1. Ti2V7Fe (P4/mmm, No. 123): DFT (r2SCAN) E_f -0.04 eV atom⁻¹
2. AgBiHf2O6 (Pmn21, No. 31): DFT (r2SCAN) E_f -2.55 eV atom⁻¹
3. potassium hexafluoroiodate (Cmcm, No. 63): DFT-PBE E_f -1.94 eV atom⁻¹
4. sodium triborate (C2, No. 5): hybrid DFT (HSE06) E_f -2.42 eV atom⁻¹; vs measured: NaB3O5 (phase not stated): formation enthalpy = -2.6373 eV/atom (polycrystal, 298 K, solution calorimetry)
5. Ag2BaSnSe4 (I222, No. 23): r²SCAN+rVV10 E_f -0.86 eV atom⁻¹
6. BiTi8O7 (Cmmm, No. 65): DFT (r2SCAN) E_f -2.46 eV atom⁻¹
7. La5NiSnAs (Fmmm, No. 69): DFT (r2SCAN) E_f -0.78 eV atom⁻¹
8. stannite copper zinc germanium selenide (I-42m, No. 121): hybrid DFT (HSE06) E_f -0.49 eV atom⁻¹
9. LiZn2GaO4 (Pc, No. 7): r²SCANh E_f -1.95 eV atom⁻¹
10. Pb2Hg4CdF10 (P4/mmm): DFT (r2SCAN) E_f -1.95 eV atom⁻¹
11. Rb2PdCr9S16 (P1, No. 1): DFT (r2SCAN) E_f -1.06 eV atom⁻¹
12. Cs4Au2O (I-42m, No. 121): r²SCAN+rVV10 E_f -0.63 eV atom⁻¹
13. LuNi2Si (P63/mmc): DFT (r2SCAN) E_f -0.73 eV atom⁻¹
14. CsLi2Sn2Ge2 (R-3m, No. 166): DFT (r2SCAN) E_f -0.22 eV atom⁻¹
15. AgBiF7 (Imma): r²SCAN+rVV10 E_f -1.77 eV atom⁻¹
16. NaMn2O4 (Imma): DFT (r2SCAN) E_f -2.02 eV atom⁻¹
17. Ca4Mn2RuO9 (P1, No. 1): r²SCAN+U E_f -2.49 eV atom⁻¹
18. orthorhombic bismuth nickelate (Pnma, No. 62): r²SCAN+U E_f -1.16 eV atom⁻¹
19. NaCr(SO4)2 (C2/m, No. 12): r²SCAN+U E_f -1.89 eV atom⁻¹
20. Tl2GeTe3 (C2/m, No. 12): HSEsol E_f -0.18 eV atom⁻¹
21. SrEuSn2O6 (Cmmm, No. 65): DFT (r2SCAN) E_f -2.45 eV atom⁻¹
22. Ca2PdCuAs2 (P-6m2): DFT (r2SCAN) E_f -1.00 eV atom⁻¹
23. Cu2CoCl4 (I-42m): r²SCAN+U E_f -0.77 eV atom⁻¹
24. La4Pb2I (I-42d): DFT-PBE E_f -0.71 eV atom⁻¹
25. LaCoSi (P213, No. 198): DFT-PBE E_f -0.65 eV atom⁻¹
26. Tl2AgBSe4 (P-1, No. 2): DFT-PBEsol E_f -0.18 eV atom⁻¹
27. Cs3KBr4 (I-43m): DFT (r2SCAN) E_f -1.98 eV atom⁻¹
28. YRhB4 (Cmmm, No. 65): DFT (r2SCAN) E_f -0.67 eV atom⁻¹
29. CsRhSnO4 (Pmmn, No. 59): r²SCAN+rVV10 E_f -1.61 eV atom⁻¹
30. KZnSb (P63/mmc, No. 194): hybrid DFT (HSE06) E_f -0.49 eV atom⁻¹
31. Tl6TaVS8 (P-43m, No. 215): DFT (r2SCAN) E_f -0.78 eV atom⁻¹
32. WBO3 (R-3c, No. 167): DFT (r2SCAN) E_f -1.89 eV atom⁻¹